Computed values

elementary step SiF₃CH₃* + * → CH₃* + SiF₃* on Si-terminated TaSi₂(101̄2) | rev-vdW-DF2 | TS C···Si distance (bond cleavage): 2.04 angstrom | ν‡ (magnitude of the imaginary frequency, fixed slab): 110 cm-1 | net charge on the adsorbate at the saddle point (Bader partitioning): -0.48 e | zero-point energy contribution to the forward activation barrier: -0.04 eV